[r²SCAN] tetragonal Pd5SZn [P4/mmm, tetragonal]: unscreened Drude plasma frequency ħω_p = 2.87 eV, unscreened plasma energy (minimum over polarisation directions) = 2.67 eV, localized surface plasmon resonance quality factor −ε_1/ε_2 at 633 nm = 0.42, solar absorptance of an opaque sample = 37 %, visible light transmission (VLT) through a 10 nm film = 22 %, energy width ΔE of the hyperbolic window = 0.00 eV
[r²SCAN] tetragonal GaMn2Ti5 [I4/mmm, tetragonal]: ρλ figure of merit along the worst transport axis = 27.8 ×10⁻¹⁶ Ω m², current spin polarization = 9 %
[r²SCAN+U] monoclinic MnO4Sr [P21/c, monoclinic]: average Sr Bader charge = 1.70 e, average Mn Bader charge = 2.03 e, average O Bader charge = -0.93 e
[r²SCAN+U] rhombohedral B4Fe3LaO12 [R32, rhombohedral]: modulus of elasticity in shear = 54.0 GPa, E-modulus = 147 GPa, Poisson's ratio = 0.36, calculated density = 4.36 g/cm^3, B = 165 GPa, elastic anisotropy (universal index) = 1.5
[r²SCAN] Pd8Sb2Se [C2/m]: Sb-site V_zz = 3.50 ×10²¹ V/m², (V_xx − V_yy)/V_zz at the Sb site = 0.33, magnitude of the Sb quadrupole coupling constant = 46.0 MHz, highest pure quadrupole resonance frequency of antimony = 13.5 MHz, Se-site V_zz = -3.39 ×10²¹ V/m², (V_xx − V_yy)/V_zz at the Se site = 0.98
[r²SCAN] CsLiPu2F8 [P2/m]: average volume per atom = 17.2 Å³ per atom
[r²SCAN] Sc3TiFe8 [R3m]: 3d-projected electron count per Sc site in the occupied bands = 2.0, Sc 3d-band center vs. E_F (occupied states) = -1.60 eV, 3d-projected electron count per Ti site in the occupied bands = 2.9, Ti 3d-band center vs. E_F (occupied states) = -1.58 eV, 3d-projected electron count per Fe site in the occupied bands = 6.8, Fe 3d-band center vs. E_F (occupied states) = -2.20 eV
[r²SCAN+SOC] orthorhombic Cs2MgTe2 [Ibam, orthorhombic]: SOC-induced valence-band spin splitting = 0.00 meV, valence-band spin-splitting coefficient α = 0.00 eV Å, magnitude of the conduction-band spin splitting = 0.00 meV, spin-splitting parameter α of the conduction band = 0.00 eV Å
[r²SCAN+rVV10] monoclinic C12H8Cl4N2 [C2/c, monoclinic]: nearest-neighbour bond length d(H–N) = 1.01 Å, nearest-neighbour bond length d(C–H) = 1.08 Å, nearest-neighbour bond length d(C–N) = 1.37 Å, shortest C–C distance = 1.38 Å, nearest-neighbour bond length d(C–Cl) = 1.74 Å
[r²SCAN] tetragonal AgGaS4Zn2 [I-42m, tetragonal]: modulus of elasticity in shear = 28.2 GPa, E-modulus = 75.1 GPa, Poisson's ratio = 0.33, calculated density = 4.42 g/cm^3, B = 74.5 GPa, elastic anisotropy (universal index) = 0.85
[r²SCAN] tetragonal ErFe2Si2 [I4/mmm, tetragonal]: unscreened Drude plasma frequency ħω_p = 4.03 eV, unscreened plasma energy (minimum over polarisation directions) = 3.53 eV, energy of the lowest plasmon mode = 17.21 eV, solar absorptance of an opaque sample = 47 %, visible light transmission (VLT) through a 10 nm film = 31 %, energy width ΔE of the hyperbolic window = 0.00 eV
[r²SCAN] Mg3Cu5 [P4/mmm]: intensity reflection coefficient at 450 nm = 70 %, intensity reflection coefficient at 550 nm = 60 %, intensity reflection coefficient at 633 nm = 79 %, intensity reflection coefficient at 650 nm = 82 %
[r²SCAN] orthorhombic S4SrTm2 [Pnma, orthorhombic]: average Sr Bader charge = 1.56 e, average Tm Bader charge = 1.99 e, average S Bader charge = -1.39 e
[r²SCAN] aramayoite (Ag3BiS6Sb2): modulus of elasticity in shear = 15.0 GPa, E-modulus = 39.8 GPa, Poisson's ratio = 0.33, calculated density = 5.75 g/cm^3, B = 38.6 GPa, elastic anisotropy (universal index) = 1.1
[r²SCAN shifted to the HSE06 gap+SOC] tetragonal Cd2MgTe4Zn [I-4, tetragonal]: long-wavelength index of refraction = 2.58, electronic dielectric constant = 6.67, refractive index at 589 nm = 2.94, Δn(λ → ∞) = 0.014, Δn at 589 nm = 0.019, E_onset (direct absorption, α = 1/μm) = 1.88 eV
[r²SCAN] BaPtGa [P213]: 5p-projected electron count per Ba site in the occupied bands = 6.0, Ba 5p-band center vs. E_F (occupied states) = -13.87 eV, 5d-projected electron count per Pt site in the occupied bands = 9.2, Pt 5d-band center vs. E_F (occupied states) = -3.20 eV, 4s-projected electron count per Ga site in the occupied bands = 1.5, Ga 4s-band center vs. E_F (occupied states) = -6.23 eV